Simulation summary

PdC₁₀N₂H₈Cl₄ (space group P1̄, No. 2)
functional: r2SCAN+rVV10
electrons per atom (filled shells, N 2p): 3.1
band centre from the valence band top (filled shells, N 2p): -5.48 eV
electrons per atom (filled shells, H 1s): 0.6
band centre from the valence band top (filled shells, H 1s): -6.62 eV
electrons per atom (filled shells, Pd 4d): 8.7
band centre from the valence band top (filled shells, Pd 4d): -1.87 eV

TiSeS (space group P2₁/m, No. 11)
functional: r2SCAN+rVV10
electrons per atom (filled shells, Ti 3d): 2.6
band centre from the Fermi level (filled shells, Ti 3d): -3.23 eV
electrons per atom (filled shells, Se 4p): 4.5
band centre from the Fermi level (filled shells, Se 4p): -2.83 eV
electrons per atom (filled shells, S 3p): 4.5
band centre from the Fermi level (filled shells, S 3p): -3.37 eV

Zr₂Ni₃Ga₅ (space group Cmc2₁, No. 36)
functional: DFT (r2SCAN)
electrons per atom (filled shells, Ga 4p): 2.3
band centre from the Fermi level (filled shells, Ga 4p): -3.49 eV

Ba₂PbNpO₆ (space group C2/m, No. 12)
functional: r2SCAN+U
electrons per atom (filled shells, Np 6d): 1.8
band centre from the valence band top (filled shells, Np 6d): -3.60 eV
electrons per atom (filled shells, Np 5f): 3.6
band centre from the valence band top (filled shells, Np 5f): -1.85 eV
electrons per atom (filled shells, O 2p): 4.8
band centre from the valence band top (filled shells, O 2p): -2.51 eV

YICl (space group C2/m, No. 12)
functional: r2SCAN+rVV10
electrons per atom (filled shells, Y 4d): 1.9
band centre from the valence band top (filled shells, Y 4d): -3.03 eV
electrons per atom (filled shells, I 5p): 5.2
band centre from the valence band top (filled shells, I 5p): -3.90 eV
electrons per atom (filled shells, Cl 3p): 5.4
band centre from the valence band top (filled shells, Cl 3p): -5.61 eV

TaSb₃O₈ (space group Pc, No. 7)
functional: DFT (r2SCAN)
electrons per atom (filled shells, Ta 5d): 2.3
band centre from the valence band top (filled shells, Ta 5d): -4.14 eV
electrons per atom (filled shells, Sb 5s): 1.3
band centre from the valence band top (filled shells, Sb 5s): -6.37 eV
electrons per atom (filled shells, Sb 5p): 1.3
band centre from the valence band top (filled shells, Sb 5p): -4.15 eV

YInGe₂ (space group P4/mmm, No. 123)
functional: DFT (r2SCAN)
electrons per atom (filled shells, Ge 4s): 1.5
band centre from the Fermi level (filled shells, Ge 4s): -8.14 eV
electrons per atom (filled shells, Ge 4p): 2.6
band centre from the Fermi level (filled shells, Ge 4p): -3.03 eV

Mg₆In₂Sn (space group P4₂/mnm, No. 136)
functional: DFT (r2SCAN)
electrons per atom (filled shells, Sn 5p): 3.4
band centre from the Fermi level (filled shells, Sn 5p): -2.95 eV